DFT results

cubic BaSrZnTeO6 (F-43m) was studied in MACE-MPA-0 (machine-learned potential), where its Debye temperature ΘD from the average sound velocity equals 397.2 K.

rhombohedral Cs2Al2S3O (R-3m) was studied in DFT-PBE, where its Debye temperature ΘD from the average sound velocity equals 268.3 K.

Within DFT (LDA), monoclinic CdZnSb3I (Cc) is found to have a Debye temperature ΘD from the average sound velocity of 181.8 K.

orthorhombic In2Ga2AsSb3 (Amm2) was studied in DFT-PBEsol (remark: doubtful), where its Debye temperature ΘD from the average sound velocity equals 226.2 K.

cubic ordered Zn0.75Cd0.25Te (P-43m) was studied in DFT (LDA), where its Debye temperature ΘD from the average sound velocity equals 211.5 K.

Within DFT-PBE, hexagonal ordered Hf0.75Zr0.25 (P-6m2) is found to have a Debye temperature ΘD from the average sound velocity of 250.1 K.

Within PET-MAD-S 1.6 (machine-learned potential), zincblende Sn0.5Si0.5 is found to have a Debye temperature ΘD from the average sound velocity of 273.8 K.

Within PET-OMat-S (machine-learned potential), 2H-SiC (P63mc) is found to have a Debye temperature ΘD from the average sound velocity of 1147 K. When SiC (3C, F-43m) is measured, the Debye temperature is 1200 K (300 K).

cubic ordered CdTe0.25S0.75 (P-43m) was studied in DFT-PBE, where its Debye temperature ΘD from the average sound velocity equals 196.3 K.

orthorhombic In5P2As2Sb (Imm2) was studied in MACE-MPA-0+D3(BJ) (machine-learned potential), where its Debye temperature ΘD from the average sound velocity equals 219.0 K.

monoclinic InAlO3 (Cm) was studied in SevenNet-0+D3(BJ) (machine-learned potential), where its Debye temperature ΘD from the average sound velocity equals 462.1 K.

Within DFT-PBEsol, HfZrGe2O8 (P2) is found to have a Debye temperature ΘD from the average sound velocity of 428.4 K.

orthorhombic CdBi2O6 (Pmn21) was studied in MACE-MPA-0+D3(BJ) (machine-learned potential), where its Debye temperature ΘD from the average sound velocity equals 330.2 K.

Within PET-OMat-S (machine-learned potential), orthorhombic ordered Ga0.2Al0.8As (Imm2) is found to have a Debye temperature ΘD from the average sound velocity of 368.6 K.

trigonal InAsCrO6 (P312) was studied in MACE-MPA-0 (machine-learned potential), where its Debye temperature ΘD from the average sound velocity equals 535.5 K.

Within PET-OMat-S (machine-learned potential), rhombohedral NaLiTaNbS6 (R3) is found to have a Debye temperature ΘD from the average sound velocity of 238.8 K.

orthorhombic In2GaPAs2 (Imm2) was studied in DFT-PBEsol (remark: doubtful), where its Debye temperature ΘD from the average sound velocity equals 276.7 K.

Within DFT-r2SCAN, CdAsP (I212121) is found to have a Debye temperature ΘD from the average sound velocity of 256.9 K.

TiVMo2O8 (P-1) was studied in CHGNet 0.3.0 (machine-learned potential) (remark: doubtful: it relaxed to a cell whose proportions differ from the given one's by over 8%), where its Debye temperature ΘD from the average sound velocity equals 455.1 K.

Within DFT-PBEsol, TiCrSb2 (P-3m1) is found to have a Debye temperature ΘD from the average sound velocity of 330.8 K.

TiNb2MnP2 (Pmn21) was studied in MACE-MPA-0 (machine-learned potential), where its Debye temperature ΘD from the average sound velocity equals 495.7 K.

monoclinic NaLiAl2O4 (C2/m) was studied in DFT-PBEsol, where its Debye temperature ΘD from the average sound velocity equals 860.2 K.

Within MACE-MPA-0 (machine-learned potential), monoclinic In2ScGa3N6 (Cm) is found to have a Debye temperature ΘD from the average sound velocity of 446.5 K.

monoclinic In2Ga2As3Sb (Cm) was studied in PET-OMAD-S (machine-learned potential), where its Debye temperature ΘD from the average sound velocity equals 240.6 K.

Within PET-OMAD-S (machine-learned potential), monoclinic Pd3Sb2Se2 (C2/m) is found to have a Debye temperature ΘD from the average sound velocity of 168.5 K.

rhombohedral InVC2 (R3m) was studied in DFT-PBEsol, where its Debye temperature ΘD from the average sound velocity equals 398.9 K.

Within MACE-MPA-0 (machine-learned potential), HfSnS4 (Imma) is found to have a Debye temperature ΘD from the average sound velocity of 252.4 K.

tetragonal Li2Zn2AsP (P-4m2) was studied in PET-OMAD-S (machine-learned potential), where its Debye temperature ΘD from the average sound velocity equals 430.0 K.

Within PET-OMat-S (machine-learned potential), orthorhombic Fe2W2Ni (Cmmm) is found to have a Debye temperature ΘD from the average sound velocity of 359.0 K.

Within MACE-MPA-0+D3(BJ) (machine-learned potential), orthorhombic LiCuHf2Se5 (Cmcm) is found to have a Debye temperature ΘD from the average sound velocity of 222.2 K.

Within PET-OMAD-S (machine-learned potential), monoclinic YSc2In3AlGaN8 (Cm) is found to have a Debye temperature ΘD from the average sound velocity of 574.7 K.

Ga5P2As3 (Imm2) was studied in MACE-MPA-0 (machine-learned potential), where its Debye temperature ΘD from the average sound velocity equals 345.4 K.